Calculated properties

With harmonic transition-state theory on r2SCAN+rVV10//rev-vdW-DF2, we obtain for the surface reaction CH2* → CH* + H* on the Si-terminated IrSi(011) surface (axes b < a < c) (remark: the same calculation in rev-vdW-DF2 missed its lab check on barriers) a log10(k1/s⁻¹), forward step, T = 200 °C of 0.8, a log10(k1/s⁻¹), forward step, T = 300 °C of 3.0, a log10(k1/s⁻¹), forward step, T = 400 °C of 4.5 and a log10 of the backward rate constant in site⁻¹ s⁻¹ at 300 °C and unit coverages of 8.8.